First-principles data

formula & symmetry & system & theory & result \\
\hline
perovskite YRuO3 & - & - & DFT-PBEsol & bulk modulus 208 GPa \\
tetragonal Ti2Ru & P4/mmm, No. 123 & Au incorporated on the Ru sublattice, substitution level 1/8 & DFT-PBEsol & density of states within about 0.4 eV of the Fermi level 0.895 states/eV per atom \\